Computed values

Crystal; System; Method; Remark; Thermochemical threshold energy at 0 K [eV]
electron-attachment-induced cleavage of vapor-phase CoCl2 into neutral CoCl and the atomic chlorine anion; -; ωB97M-V//ωB97X-D3(BJ); not checked against measurements; 0.57
gas-phase dissociative ionization e⁻ + NMe → N⁺ + CH3 + 2 e⁻; -; PBE0-D3(BJ)//ωB97X-D3(BJ); not checked against measurements; 18.02
the gas-phase dissociative electron attachment e⁻ + Ca(allyl) → Ca + allyl⁻; -; ωB97M-V//ωB97X-D3(BJ); not checked against measurements; 0.93
the gas-phase dissociative ionization e⁻ + IrCl(CO)3 → IrCl(CO)2 + CO⁺ + 2 e⁻; -; r2SCAN-D4//ωB97X-D3(BJ); not checked against measurements; 15.38
gas-phase dissociative electron attachment e⁻ + AlCl2(NMe3) → AlCl(NMe3) + Cl⁻; -; r2SCAN-D4//ωB97X-D3(BJ); not checked against measurements; 0.51
the gas-phase dissociative electron attachment e⁻ + HfHCl3 → HfCl3 + H⁻; -; r2SCAN-D4//ωB97X-D3(BJ); not checked against measurements; 2.48
the gas-phase ion-pair formation e⁻ + C2H5Br → CH2BrCH2⁺ (rearranged) + H⁻ + e⁻; parent molecule: bromoethane; B2GP-PLYP-D3(BJ)//ωB97X-D3(BJ); not checked against measurements; 11.24
gas-phase dissociative ionization e⁻ + SiH3(NEt2) → SiH3⁺ + NEt2 + 2 e⁻; -; B2GP-PLYP-D3(BJ)//ωB97X-D3(BJ); not checked against measurements; 11.76
gas-phase ion-pair formation e⁻ + ZnMe(iBu) → ZnMe⁻ + iBu⁺ (rearranged) + e⁻; -; r2SCAN-D4//ωB97X-D3(BJ); not checked against measurements; 8.51
gas-phase dissociative ionization e⁻ + Mo(NtBu)Br → Mo(NtBu)⁺ + Br + 2 e⁻; -; PBE0-D3(BJ)//ωB97X-D3(BJ); not checked against measurements; 10.33
gas-phase dissociative electron attachment e⁻ + Zr(OEt)4 → Zr(OEt)3⁻ + OEt; -; PBE0-D3(BJ)//ωB97X-D3(BJ); "not checked against measurements; a structure keeps a stray imaginary mode"; 4.43
gas-phase ion-pair process e⁻ + Nb(NH2)5 → Nb(NH2)4⁺ + NH2⁻ + e⁻; -; r2SCAN-D4//ωB97X-D3(BJ); not checked against measurements; 7.71
the gas-phase dissociative electron attachment e⁻ + Ge(allyl)Cl3 → Ge(allyl)Cl2 + Cl⁻; -; r2SCAN-D4//ωB97X-D3(BJ); not checked against measurements; 0.27
the gas-phase dissociative electron attachment e⁻ + SnFBr2 → SnFBr⁻ + Br; -; B2GP-PLYP-D3(BJ)//ωB97X-D3(BJ); not checked against measurements; -0.16
the gas-phase dissociative electron attachment e⁻ + MoCpH → MoH⁻ + Cp; -; ωB97M-V//ωB97X-D3(BJ); "not checked against measurements; a ground state's spin is unsure"; 2.60
the gas-phase dissociative ionization e⁻ + ZnH(tBu) → Zn(tBu)⁺ + H + 2 e⁻; -; r2SCAN-D4//ωB97X-D3(BJ); not checked against measurements; 9.71